Calculated properties

As1 Ge1 S3 [C2/m] was studied in r²SCAN+rVV10, where its avg. NN distance at the Ge site (4 neighbors) equals 2.232 Å.
Within GGA-PBEsol, Ni2 W1 [I4/mmm] is found to have a calculated energy band gap of 0.00 eV.
Within HSE, VAu4 [C2/m] (-0.8% biaxial strain in the (001) plane) is found to have an atomic volume of 17.1 Å3/atom.
C1b NiMnSb (+2.25% biaxial strain in the (001) plane) was studied in PET-OMat-S (machine-learned potential), where its energy relative to the unstrained structure equals 8.609 meV atom⁻¹ and its average in-plane normal stress (+ tensile, − compressive) equals 3.564 GPa.
Within TM, Ti5S4Se6 [C2/m] (C2/m order with 53% unlike pairs) is found to have an average DOS within approximately ±0.4 eV of the Fermi level of 0.292 states/eV per atom.
Within GGA-PBEsol, InLu5N6 [C2/m] (remark: without LO-TO splitting) is found to have a highest phonon wavenumber at q = 0 (without LO–TO splitting) of 581 cm⁻¹.
C1 Cd1 Mn1 Sc2 [P4/mmm] was studied in PBEsol+SOC, where its net spin moment equals 0.00 Bohr magnetons per atom.
Within PET-MAD-S 1.6 (machine-learned potential), Cd6 Mg1 Se5 Te2 [R3m] is found to have an atomic volume of 30.3 Å3/atom.
Al1 In3 O12 Y4 [P-1] was studied in SCAN (remark: doubtful: it includes the strain energy of another functional's geometry), where its E_form equals -3.07 eV/atom.
Within r²SCAN+SOC, Ag1 Bi1 In6 [P4/mmm] is found to have an average DOS within approximately ±0.2 eV of the Fermi level of 0.419 states/eV per atom.
Within GGA-PBEsol, Ge2 Li1 P3 [Imm2] is found to have an E_form of -0.16 eV/atom.
Within GGA-PBEsol, V3WNi3Si5 [R3m] is found to have a net spin moment of 0.09 Bohr magnetons per atom.
Al1 Fe1 La2 O6 [C2/m] (+2% biaxial strain in the (001) plane) was studied in r²SCAN, where its net spin moment equals 0.50 Bohr magnetons per atom.
In2 O4 Sr3 Te2 [R-3m] (on the lattice of Sr3Bi2O4Te2) was studied in r²SCAN+D3(BJ), where its average DOS within approximately ±0.4 eV of the Fermi level equals 0.281 states/eV per atom.
Within GGA-PBEsol, As1 K1 Se1 Te1 [R3m] is found to have a calculated energy band gap of 0.85 eV.
RhSeSO8 [Cm] was studied in LDA, where its calculated energy band gap equals 0.00 eV.